{"formula": "amorphous In-Ga-Zn oxide (In:Ga:Zn = 2:2:1)", "case": "Ga atom (bonded to 5 O; 2.91 Å from the defect) at interstitial H (charge -1; as a hydroxyl; nearest metals Ga at 2.4 Å, Zn at 2.6 Å, Zn at 2.6 Å, In at 2.8 Å and Ga at 2.9 Å)", "xc": "r2SCAN meta-GGA", "remark": "not checked against measurements; a learned potential made the glass; it may ionize in a larger cell; metals trap two of the electrons, and in HSE06 such forms are almost never as stable as charge +1; without the cell's charged background, about 0.2 eV higher per unit of positive charge; with the core hole its sign may differ", "initial-state contribution to the Ga 1s binding energy shift from the average over Ga atoms in the defect-free film [eV]": 0.20, "defect-induced initial-state shift in the Ga 1s binding energy of the same atom [eV]": 0.18}
{"formula": "an O vacancy with added 2 H near the interface of amorphous Al2O3 on amorphous SiO2", "case": "1.2 Å into the amorphous Al2O3 from interface 1", "xc": "TASK", "remark": "one site in one model; shallow levels aren't counted; the passivant doesn't stay bonded at the defect; a nearby site is lower; a lower state of another sort isn't counted; includes a wider rearrangement of the stack", "thermodynamically stable charge state with EF at the valence band maximum of amorphous Al₂O₃ [e]": 4, "stable charge state with the Fermi level at the conduction band minimum of a-Al₂O₃ [e]": 0.00}
{"formula": "low-density a-InGaZnO₄ (ρ = 5.53 g/cm³)", "case": "In atom (bonded to 6 O at 2.11 to 2.62 Å), pristine, quenched model 7", "xc": "r2SCAN with semicore states", "remark": "such values missed their lab check, which had only other elements; a learned potential made the glass", "¹¹⁵In quadrupolar coupling constant C_Q [MHz]": -101}
{"formula": "tetragonal GeSi₃", "sg": "No. 115", "case": "Ge-site Be (Be_Ge), alloy with an ordered atomic arrangement", "xc": "r2SCAN with HSE06 band edges + a hydrogenic model with r2SCAN's band mass", "remark": "this method missed its lab check", "(0/−) charge transition level above the VBM [eV]": 0.03, "(0/−) charge transition level below the CBM [eV]": 0.90, "(−/2−) charge transition level above the VBM [eV]": 0.11, "(−/2−) charge transition level below the CBM [eV]": 0.81}